First-principles data

Compound & Case & Theory & Remark & Isotropic Si-29 hyperfine coupling of the atom with the most spin (charge state 0) [MHz] \\
\hline
SiO2 on Si(001) & Si dangling bond (backed by three Si, a centre of the Pb family) near the interface, 1.0 Å into the Si from interface 1 & HSE06 & one site in one model; this method missed its lab check & -247.6 \\